crystal  case  method  remark  result
fluorine-passivated Si(100)-2×1 surface with one fluorine atom on each dimer atom  etch step (*Si)2(*SiF)Si• + CF3I(g) → (*Si)2(*SiF)SiI + CF3(g) (the dangling bond taking I from CF3I), computational cell spanning 1.18 nm² in the surface plane  r²SCAN+rVV10  -  zero-point energy correction to the reaction energy from separated reactants to separated products -0.02 eV
Si0.5Ge0.5(100)-(2×1), with one Cl on each dimer atom  etch step (*Ge)(*Si)SiCl2 + Cl(g) → (*Si)SiCl3 + *Ge• (Cl• breaking the Si-Ge back bond, from the Si side; once the site has reacted with 1 Cl2), 1.22 nm² cell  r²SCAN+rVV10  includes the strain of a crowded layer; its electronic state is in doubt; one random arrangement of the alloy; without the halogen atom's spin-orbit coupling  zero-point correction to ΔE_r, infinitely separated reactants to product 0.03 eV
Si₃N₄ glass  reaction Si-N + H2 → Si-H + H-N of one molecule with one Si-N bond, at a typical 1.74 Å bond making Si–N–Si angles of 93° and 145°, target Si bonded to 4 N, leaving N to 3 Si  r²SCAN+rVV10  a learned potential made the glass; the attacked bond doesn't fully break  ZPVE contribution to the reaction energy ΔE_r (w.r.t. the gas-phase reactant and guest-free glass) 0.30 eV
alpha-cristobalite SiO₂ (101) surface, single silanol coverage 4.9 /nm²  reaction O-SiMe2(NMe2)* + OH → O-SiMe(NMe2)(OH)* + Me (ligand's substitution by a radical; following O-H* + SiMe2(NMe2)2 → O-SiMe2(NMe2)* + HNMe2; the grafted Si is bonded to one O of the surface), cell cross-section 1.63 nm² parallel to the surface  r²SCAN+rVV10  -  zero-point energy correction to the reaction energy from the separated reactants to the separated products -0.01 eV
H/GaN(0001̄), with the reaction site excluded from the H coverage  reaction CH3* + H* → CH4(g) (recombinative desorption) at two neighbouring top atoms (N-CH3 and N-H), θ_H = 0.75 ML, cell area 1.05 nm²  r²SCAN+rVV10  -  zero-point vibrational energy (ZPVE) correction to the reaction energy for forming the separated products -0.18 eV